Calculated properties

CsNaHgTe2 (No. 119) was studied in WC, where its lowest optical phonon frequency at Γ (imaginary shown as negative) equals 44.31 cm^-1.

Ba2MgIn3 (No. 8) (1 GPa) was studied in DFT (PBEsol), where its lowest optical phonon frequency at Γ (imaginary shown as negative) equals 59.97 cm^-1.

Within DFT (PBEsol), Mo2N (dimolybdenum nitride) (No. 166) is found to have a lowest optical phonon frequency at Γ (imaginary shown as negative) of 140.1 cm^-1.

Within r2SCAN meta-GGA, Na2ZnSiS2Se2 (No. 42) (ε_biax = +2.4% in the (010) plane) is found to have a lowest optical phonon frequency at Γ (imaginary shown as negative) of 67.22 cm^-1, an ε∞ (isotropic average) of 4.275 and a zero-frequency electronic refractive index (directional average) of 2.068.

Sn6SiO8 (F-43m) was studied in HSE06 hybrid DFT, where its lowest optical phonon frequency at Γ (imaginary shown as negative) equals -94.50 cm^-1.

Within r2SCAN meta-GGA, Ga3AlNSb3 (No. 8) is found to have a lowest optical phonon frequency at Γ (imaginary shown as negative) of -135.0 cm^-1.

Within r2SCAN meta-GGA, Al5N2As3 (No. 44) (lattice fixed to that of Ga5N2As3) is found to have a lowest optical phonon frequency at Γ (imaginary shown as negative) of 96.02 cm^-1.

PtPd2 (No. 164) (ε_biax = +1% in the (0001) plane) was studied in DFT (PBEsol), where its lowest optical phonon frequency at Γ (imaginary shown as negative) equals 84.40 cm^-1.

Ac2O3 (actinium(III) oxide) (No. 164) (12 GPa) was studied in HSE06 hybrid DFT, where its lowest optical phonon frequency at Γ (imaginary shown as negative) equals 92.46 cm^-1.

wurtzite cadmium sulphide (uniaxial [0001] strain of +2%, laterally clamped) was studied in AM05, where its lowest optical phonon frequency at Γ (imaginary shown as negative) equals 48.57 cm^-1.

Within r2SCAN meta-GGA, Ba2BiSbO6 (No. 12) ([100] axis strained uniaxially by +3%) is found to have a lowest optical phonon frequency at Γ (imaginary shown as negative) of -57.30 cm^-1, an ε∞ (isotropic average) of 4.925 and a zero-frequency electronic refractive index (directional average) of 2.219.

Within DFT (PBEsol), V2IrC (No. 160) ([11-20] axis strained uniaxially by +1%) is found to have a lowest optical phonon frequency at Γ (imaginary shown as negative) of 113.5 cm^-1.